Q: What does r2SCAN+SOC give for TiNbMo [Imma]?
A: The atomic volume is 17.7 A^3/atom.